Calculated properties

Crystal & System & Theory & Remark & Result \\
\hline
t-Hf0.5Zr0.5O2 (101) slab in vacuum (P42/nmc, 2 cation layers) & indexed on a 3.6 × 3.6 × 5.2 Å cell, Hf and Zr in alternate planes, with 4 H2O taken up on each face per 45 Å² cell & LDA on r2SCAN+rVV10 geometries & not checked against measurements; sensitive to the arrangement of H & abs(E_vac(top face) − E_vac(bottom face)) 0.02 eV \\
an O vacancy with added F near the interface of amorphous Al2O3 on amorphous InGaZnO4 & 0.4 Å into the amorphous Al2O3 from interface 2 & HISS & one site in one model; includes a wider rearrangement of the stack; an unsure charge correction; a lower structure may be missing; not checked against measurements & energy released on binding a free F atom, with the Fermi level at the valence-band maximum of amorphous InGaZnO4 1.86 eV; F binding energy with EF at midgap of a-InGaZnO4 (free-atom reference, positive = bound) 3.63 eV; binding energy Eb referenced to an isolated F atom, positive for a bound state, for the Fermi level at the conduction band minimum of amorphous InGaZnO4 5.41 eV \\
bare Ru(0001) surface & reaction Ru(tmm)(CO)3 → C7H5O3Ru* + H* (by C-H scission; Ru(tmm)(CO)3 = tricarbonyl(trimethylenemethane)ruthenium) at a full inhibitor layer of 1-hexyne (bound by BuCCH → C6H9* + ½ H2; 6.3 per nm²), 1.57 nm² cell & r2SCAN+rVV10 & not checked against measurements; a structure isn't fully relaxed; from a constrained structure, not a true saddle & transition-state energy relative to the separated reactants 7.88 eV; energy barrier with respect to the adsorbed state 8.26 eV; increase in TS energy caused by the inhibitor, relative to the uninhibited surface, each at its best site 11.51 eV \\
gas-phase formation of TiClF3 and Al(CH3)2F from TiF4 and Al(CH3)2Cl via ligand exchange & - & collision-limit rate theory on PW6B95-D3(BJ)//ωB97X-D3(BJ) & not checked against measurements; no saddle was found, and the real rate may be far lower & upper-bound log₁₀[k∞(100 °C)/(cm³ molec⁻¹ s⁻¹)] -9.7; upper-bound log₁₀[k∞(200 °C)/(cm³ molec⁻¹ s⁻¹)] -9.6; upper-bound log₁₀[k∞(300 °C)/(cm³ molec⁻¹ s⁻¹)] -9.5; upper-bound log₁₀[k∞(400 °C)/(cm³ molec⁻¹ s⁻¹)] -9.5 \\
Ti-doped wurtzite GaN with Ti on 18.8% of cation sites and charge-compensating vacancies on 6.25% of cation sites & stress-free, one quasi-random Ga36Ti9N48 cell & DFT-r2SCAN & the same calculation in r2SCAN+rVV10 missed its lab check & high-frequency dielectric constant perpendicular to the c axis 5.76; ion-clamped dielectric constant parallel to c 6.00 \\
m-HfO2 & (C_O + Sr_Hf) complex, charge +2, at a 3-fold site of O, C1 symmetry, local vibrational mode: the highest of 3, mainly a stretch of O-C & DFT-r2SCAN & its lab check passed, but had no case like this & harmonic isotopic shift Δν relative to ¹²C on ¹³C labeling of the defect's C atom -31.9 cm⁻¹; harmonic wavenumber shift Δν for ¹⁸O-for-¹⁶O substitution at one oxygen atom 1.30 Å from the defect's carbon -23.5 cm⁻¹ \\
bare RuAl(110) & C atom (in CH3Si; bonded to 3 H and Si) of reacted SiMeCl3 (split into CH3Si (on Al and Ru) and 3 × Cl (on Al and Ru)), coverage 1.00 per nm² & PBEsol ΔSCF on r2SCAN+rVV10 geometries & not checked against measurements; other products may be lower & core-level C 1s binding-energy shift (relative to C bonded to 3 H and Si in gaseous SiMeCl3, after adding the adsorbate-free surface's work function) -1.77 eV \\
carbon-doped oxide (SiCOH) with one CH3 for every three Si (amorphous Si30C10O55H30 model) & reaction Si-O + HCl → Si-Cl + H-O of one molecule with one Si-O bond, at one 1.63 Å bond picked as typical, with the attacked Si bonded to 3 O and 1 C, and the leaving O to 2 Si at an angle of 144° to the bond, before the molecule comes & r2SCAN+rVV10 & the glass is a bond-switching model & QTAIM charge of the attacked Si center 3.15 e; net Bader charge on the departing O -1.64 e \\
interstitial hydrogen near the SiO2/Si(111) heterointerface & 2.5 Å into the Si from interface 2, bonded to 2 Si at charge +1, bonded to 1 Si at charge -1 & DFT-HSE06 & one site in one model; a metastable level; this method missed its lab check & Fermi energy relative to the Si VBM at which charge states +1 and 0 are equally stable 0.93 eV; E_CBM(Si) − ε(+1/0) 0.19 eV; (+1/0) charge transition level above the VBM of amorphous SiO2 4.58 eV; (+1/0) charge transition level below the CBM of amorphous SiO2 2.89 eV; Fermi energy relative to the Si VBM at which charge states 0 and -1 are equally stable 0.62 eV; E_CBM(Si) − ε(0/-1) 0.51 eV \\
individual Pt atom on the (111) surface of Al & - & r2SCAN+rVV10 & this method missed its lab check on barriers & lowest hopping diffusion barrier 0.097 eV; energy barrier for the exchange mechanism with a surface atom 0.547 eV \\
the reaction CHCHO* → HCO* + CH* on W(110) & - & r2SCAN+rVV10//rev-vdW-DF2 & the same calculation in rev-vdW-DF2 missed its lab check & activation energy from the adsorbed reactant 0.61 eV \\
reaction Mo((CH3)3CN)2(N(CH3)2)2(g) + 4 Si2Cl6(g) → MoSi2(s) + 6 SiCl4(g) + 2 CH3C(CH2)CH3(g) + 4 HCN(g) + 5 H2(g) & - & rev-vdW-DF2 & this method missed its lab check, putting depositions too far uphill & ΔEel for the reaction 7.15 eV; Gibbs free energy of reaction at 200 °C and 1 bar partial pressure of each gas -2.19 eV; Gibbs free energy of reaction at 300 °C and 1 bar partial pressure of each gas -3.80 eV; Gibbs free energy of reaction at 400 °C and 1 bar partial pressure of each gas -5.41 eV \\